r²SCAN+rVV10 run on EtOH adsorbed on GaN(0001), with three Cl for every four top Ga atoms, intact molecule, surface coverage 0.95 nm^-2 (remark: the slab has an unscreened polarization field; a bond of the surface opens) finished: shortest bond from adsorbate O to surface Ga = 1.94 Å, minimum H-bond length, adsorbate O-H···Cl (H···acceptor distance) = 1.93 Å, largest Δr(C–O) upon adsorption = 0.059 Å, largest Δr(O–H) upon adsorption = 0.040 Å, largest Δr(C–H) upon adsorption = -0.014 Å